Computed values

Q: What does r2SCAN on r2SCAN+rVV10 geometries give for the reaction Si-O + H2 → Si-H + H-O of one molecule with one Si-O bond in amorphous SiOₓ with x = 1.5 (modelled as Si44O66) (mean over 3 typical bonds) (remark: the same calculation in r2SCAN+rVV10 missed its lab check on reaction energies; the glass is a bond-switching model; at some sites the attacked bond doesn't fully break)?
A: The reaction energy (from the free gas and the empty glass, negative if favourable) is 1.77 eV.

Task: estimate the optB88-vdW//rev-vdW-DF2 result for the CH3CH2CH2CH2* → CH3CH2CH2CH* + H* step on a θ-CuAl2(101) slab with mixed Al/Cu termination (remark: not checked against measurements).
Answer: reaction energy (each species adsorbed separately) 0.60 eV

Task: estimate the rev-vdW-DF2 result for cleavage of SiH2I2* into SiH2I* and I* on CoSi(100) with Co/Si termination and 5.1 preadsorbed I per nm² (1.17 nm² cell) (remark: not checked against measurements; it may split as it lands; the layer rearranges into a higher form than its reference, and a lower one may exist; the search may have missed a lower arrangement of the layer).
Answer: reaction energy (each species adsorbed separately) 0.76 eV

Task: estimate the HSE06-D3(BJ)//r2SCAN+rVV10 result for the reaction SiCl3* + H* → SiCl2* + HCl(g) (elimination from an adsorbed fragment; the group's Cl leaves with the other site's H) at two bonded surface atoms (Ge-SiCl3 and Ge-H) on otherwise H-covered Ge(110) (1.36 nm² cell) (remark: not checked against measurements; a state with two lone dangling bonds may have a lower, spin-polarized form; other bonds change too).
Answer: reaction energy (to the separated products) 2.38 eV, reaction energy (to the adsorbed products, before desorption) 2.07 eV and desorption energy of the gaseous product 0.30 eV